DFT results

crystal & space group & system & functional & remark & result \\
\hline
Mg4CuGa & I422 & - & WC & - & density of electronic states g(E) within roughly 0.2 eV on either side of the Fermi level 0.363 states/eV per atom \\
MgAuSb & F-43m & under biaxial strain of +1% in the (001) plane & HSEsol & - & volume per atom 22.2 Å³/atom \\
CsSrH3 & Pm-3m & ε_[001] = -1%, uniaxial & r²SCAN & without LO-TO splitting & maximum zone-center phonon frequency (no LO-TO splitting) 1090 cm⁻¹ \\
HfInS2 & R-3m & - & SCAN & - & density of electronic states g(E) within roughly 0.2 eV on either side of the Fermi level 0.386 states/eV per atom; mean carrier speed at the Fermi energy 6.322 10⁵ m/s \\
C4H6N2Te4 & P-1 & at 1 GPa & LC-ωPBE & - & computed electronic band gap 5.38 eV \\
Tl3Ga5C6 & Pm & - & r²SCAN & - & density of electronic states g(E) within roughly 0.4 eV on either side of the Fermi level 0.144 states/eV per atom \\
LuNi2TaO6 & R3 & - & CHGNet 0.3.0 (machine-learned potential) & - & isotropic shear modulus μ (Hill approximation) 49.94 GPa; Young's modulus (Voigt–Reuss–Hill average) 133.5 GPa; C11 211.1 GPa; C12 114.7 GPa; C13 100.8 GPa; C33 180.6 GPa \\
Ti4NbW3Cu4 & P-1 & at 10 GPa & HSE12s & - & computed electronic band gap 0.00 eV \\